Task: estimate the r²SCAN0 result for magnesite (MgCO3) (R-3c).
Answer: energy of formation -2.25 eV/atom
In the lab, it shows a formation enthalpy of -1095.8 kJ/mol (298 K).

Q: What does r²SCAN+rVV10 give for Br2Cs2I4Ti (I4/mmm)?
A: The calculated least direct gap is 0.98 eV.